Simulation summary

DD-PBE0 run on H_i defect in amorphous In-Sn-Zn oxide, cation ratio In:Sn:Zn = 3:1:2, 145-atom sample no. 5, Fermi level at the conduction band minimum, against ½H2 (remark: a learned potential made the glass; not checked against measurements; includes a lasting rearrangement of the glass) finished: formation energy at the most stable site (charge -1, as a hydroxyl beside two trapped electrons) = 0.01 eV
HSE06 run on H_i defect in amorphous In-Si-Zn oxide, cation ratio In:Si:Zn = 3:1:2, 145-atom sample no. 5, Fermi level at the conduction band minimum, against ½H2 (remark: a learned potential made the glass; not checked against measurements) finished: formation energy at the most stable site (charge +1) = -1.15 eV, formation energy at the most stable site (charge -1, counting only the hydride at -1) = 0.37 eV
HSE06 (relaxed in HSE06) run on a-In-Ge-O (In:Ge = 5:1) containing an H_i defect, 155-atom sample no. 1, Fermi level at the conduction band minimum, against ½H2 (remark: a learned potential made the glass; not checked against measurements) finished: formation energy at the most stable site (charge +1) = -1.07 eV, formation energy at the most stable site (charge -1, counting only the hydride at -1) = 1.24 eV, formation energy at the most stable site (charge -1, as a hydroxyl beside two trapped electrons) = 0.23 eV
HSE06 run on H_i defect in amorphous In-Hf-Zn oxide, cation ratio In:Hf:Zn = 3:1:2, 145-atom sample no. 4, Fermi level at the conduction band minimum, against ½H2 (remark: a learned potential made the glass; not checked against measurements; includes a lasting rearrangement of the glass) finished: formation energy at the most stable site (charge -1, as a hydroxyl beside two trapped electrons) = -0.03 eV
r2SCAN run on interstitial H in amorphous In-Si oxide (In:Si = 14:1), 152-atom sample no. 3, Fermi level at the conduction band minimum, against ½H2 (remark: a learned potential made the glass; not checked against measurements) finished: formation energy at the most stable site (charge +1) = -1.67 eV, formation energy at the most stable site (charge -1, counting only the hydride at -1) = 0.81 eV
HSE06 (relaxed in HSE06) run on a-Sn-Zn-O (Sn:Zn = 1:2) containing an H_i defect, 154-atom sample no. 6, Fermi level at the conduction band minimum, against ½H2 (remark: a learned potential made the glass; not checked against measurements) finished: formation energy at the most stable site (charge +1) = -0.93 eV, formation energy at the most stable site (charge -1, counting only the hydride at -1) = 0.47 eV, formation energy at the most stable site (charge -1, as a hydroxyl beside two trapped electrons) = 0.01 eV
HSE06 (relaxed in HSE06) run on a-Sn-Zn-O (Sn:Zn = 1:1) containing an H_i defect, 155-atom sample no. 2, Fermi level at the conduction band minimum, against ½H2 (remark: a learned potential made the glass; not checked against measurements; includes a lasting rearrangement of the glass) finished: formation energy at the most stable site (charge -1, as a hydroxyl beside two trapped electrons) = -0.23 eV
HISS run on a-In-Zn-O (In:Zn = 5:1) containing an H_i defect, 174-atom sample no. 7, Fermi level at the conduction band minimum, against ½H2 (remark: a learned potential made the glass; not checked against measurements) finished: formation energy at the most stable site (charge -1, as a hydroxyl beside two trapped electrons) = 0.39 eV
DD-PBE0 run on a-In-Ga-O (In:Ga = 2:1) containing an H_i defect, 180-atom sample no. 7, Fermi level at the conduction band minimum, against ½H2 (remark: a learned potential made the glass; not checked against measurements) finished: formation energy at the most stable site (charge -1, as a hydroxyl beside two trapped electrons) = 0.26 eV
r2SCAN run on a-In-Ga-O (In:Ga = 3:1) containing an H_i defect, 180-atom sample no. 4, Fermi level at the conduction band minimum, against ½H2 (remark: a learned potential made the glass; not checked against measurements; corrected for the glass's own relaxation) finished: formation energy at the most stable site (charge +1) = -1.34 eV
r2SCAN run on interstitial H in amorphous In-Sn-Zn oxide (In:Sn:Zn = 1:1:1), 150-atom sample no. 1, Fermi level at the conduction band minimum, against ½H2 (remark: a learned potential made the glass; not checked against measurements; the trap may ionise in a larger cell; includes a lasting rearrangement of the glass) finished: formation energy at the most stable site (charge -1, as a hydroxyl beside two trapped electrons) = 0.67 eV
HISS run on H_i defect in amorphous In-Ga-Zn oxide, cation ratio In:Ga:Zn = 1:3:2, 168-atom sample no. 2, Fermi level at the conduction band minimum, against ½H2 (remark: a learned potential made the glass; not checked against measurements) finished: formation energy at the most stable site (charge -1, counting only the hydride at -1) = 0.18 eV
r2SCAN run on a-In-Sn-O (In:Sn = 5:1) containing an H_i defect, 155-atom sample no. 1, Fermi level at the conduction band minimum, against ½H2 (remark: a learned potential made the glass; not checked against measurements; the trap may ionise in a larger cell; includes a lasting rearrangement of the glass) finished: formation energy at the most stable site (charge -1, as a hydroxyl beside two trapped electrons) = 0.89 eV
HSE06 run on a-In-Hf-O (In:Hf = 5:1) containing an H_i defect, 155-atom sample no. 6, Fermi level at the conduction band minimum, against ½H2 (remark: a learned potential made the glass; not checked against measurements; includes a lasting rearrangement of the glass) finished: formation energy at the most stable site (charge -1, as a hydroxyl beside two trapped electrons) = 0.20 eV
DD-PBE0 run on a-In-Si-O (In:Si = 5:1) containing an H_i defect, mean over samples, Fermi level at the conduction band minimum, against ½H2 (remark: a learned potential made the glass; not checked against measurements) finished: formation energy at the most stable site (charge +1) = -0.96 eV, formation energy at the most stable site (charge -1, counting only the hydride at -1) = 0.27 eV
HISS run on an O vacancy in amorphous In-Zn oxide (In:Zn = 1:2), 156-atom sample no. 7, Fermi level at the conduction band minimum, against ½O2 (remark: a learned potential made the glass; not checked against measurements) finished: formation energy at the most stable site (charge 0) = 2.74 eV